Task: estimate the ωB97M-V without VV10//ωB97X-D3(BJ) result for gaseous RhH (name: rhodium monohydride) (remark: not checked against measurements).
Answer: static isotropic electronic polarizability α<sub>iso</sub> 5.98 Å³

Task: estimate the transition-state theory on r2SCAN+rVV10 result for the reaction [CH3O3S]* + HfCl4 → Cl* + [CH3O3S]HfCl3 at a full inhibitor layer of methanesulfonic acid (bound by MeSO3H + OH* → CH3SO3* + H2O; 3.4 per nm²) on a-SiO<sub>2</sub> (4.1 OH/nm²) (A = 1.45 nm², P = 10 Pa) (remark: not checked against measurements; one patch of a glass that a learned potential made; the slab has a lower form; with estimated vibrations).
Answer: lg(r<sub>net</sub> / s⁻¹) per site, competing pathways excluded, T = 150 °C -3.4, lg(r<sub>net</sub> / s⁻¹) per site, competing pathways excluded, T = 250 °C -2.4 and lg(r<sub>net</sub> / s⁻¹) per site, competing pathways excluded, T = 350 °C -2.3

Q: What does RPBE on r2SCAN geometries give for a neutral Ni vacancy in NiSi (space group Pnma) (remark: not checked against measurements)?
A: The defect formation energy with the Ni chemical potential set to bulk Ni is 1.89 eV.

Task: estimate the ωB97M-V//ωB97X-D3(BJ) result for the gas-phase electron-impact dissociative ionization e + RhOBr<sub>2</sub> → RhOBr⁺ + Br + 2e (remark: not checked against measurements; a ground state's spin is unsure).
Answer: 0 K thermochemical limit for the reaction 11.93 eV

Q: What does dielectric-dependent range-separated hybrid r2SCAN give for substitutional defect Y_Hf in an unsupported 1T-HfS<sub>2</sub> sheet one monolayer thick?
A: The equilibrium charge state at midgap is -1 e, the highest thermodynamically stable charge state is 1 e and the lowest thermodynamically stable charge state is -1 e.

Task: estimate the LDA + Kubo-Greenwood on PBEsol geometries result for amorphous solid Rh<sub>20</sub>Al<sub>80</sub> (generated by the melt-quench method, ionic motion neglected) (remark: the same calculation in r2SCAN missed its lab check on glasses; a learned potential made the glass).
Answer: ρ<sub>res</sub> 128 micro-ohm cm

Task: estimate the LAK on r2SCAN geometries result for a Ga atom (bonded to 4 O; 3.32 Å from the defect) at an O vacancy holding two H (charge +2; as one H on metal and a hydroxyl; the missing O was bonded to 1 Ga and 2 Zn; nearest metals Ga at 1.8 Å, Zn at 2.5 Å, Zn at 2.8 Å, In at 3.1 Å and Ga at 3.7 Å) in low-density amorphous InGaZnO<sub>4</sub> (4.75 g/cm³) (remark: such values missed their lab check; a learned potential made the glass).
Answer: ⁷¹Ga quadrupolar coupling constant C_Q 20.3 MHz

Task: estimate the ωB97M-V/C-PCM//B3LYP-D4 with no outer waters result for the aqueous equilibrium [NbO(OH)4(H2O)]⁻ + C6H8O7 ⇌ [Nb(C6H5O7)(OH)3]⁻ + 3 H2O (ligand, in any protonation state: citrate) (remark: not checked against measurements, and ωB97M-V/SMD's mean absolute error on binding constants is 8.1 log units).
Answer: decadic logarithm of K<sub>eq</sub> at 25 °C 19.0

Task: estimate the RPBE on rescaled r2SCAN geometries result for a freestanding 1.2 nm thick membrane with (100) surface orientation, made of Al (space group #225) (d = 6 ML, current parallel to [011], T = 300 K) (remark: not checked against measurements).
Answer: ballistic-limit G/W (chemical potential shift Δμ = -0.2 eV) 20.3 G₀/nm, ballistic-limit G/W (chemical potential shift Δμ = -0.1 eV) 20.9 G₀/nm, ballistic-limit G/W (chemical potential shift Δμ = +0.1 eV) 22.5 G₀/nm and ballistic-limit G/W (chemical potential shift Δμ = +0.2 eV) 22.9 G₀/nm

Q: What does rev-vdW-DF2 give for MoOCl<sub>2</sub>(ads) → MoOCl(ads) + Cl(ads) on Si-terminated Mo<sub>3</sub>Si(110) (remark: this method puts whole depositions too far uphill)?
A: The energy change of the surface reaction, each species adsorbed on its own is -0.03 eV.

Q: What does r2SCAN give for a Ga atom (bonded to 5 O; 3.88 Å from the defect) at interstitial H (charge +1; as a hydroxyl; nearest metals Zn at 2.3 Å, Ga at 2.5 Å, In at 2.7 Å, Zn at 2.8 Å and Ga at 3.0 Å) in In-Ga-Zn oxide (amorphous, 1:2:1 metal atomic ratio) (remark: such values missed their lab check; a learned potential made the glass; includes a lasting rearrangement of the glass)?
A: The ⁷¹Ga quadrupolar coupling constant C_Q is 10.7 MHz and the electric field gradient asymmetry parameter is 0.54.

Q: What does PBEsol on HSE06 geometries give for a H interstitial defect adjacent to B at the Ge position in zinc-blende GeSi (an ordered alloy, charge -1, spin 1/2, about C3v symmetry, nucleus: Si with 4 Ge at 2.40 Å, 8.09 Å from the atom with the most spin, mean of 3 alike) (remark: this charge is never the stable one; probably depends on the cell's size; the isotropic part lacks core polarization)?
A: The isotropic hyperfine constant a(²⁹Si) is -16.7 MHz and the axial component b of the ²⁹Si hyperfine tensor (A∥ = a + 2b) is -0.59 MHz.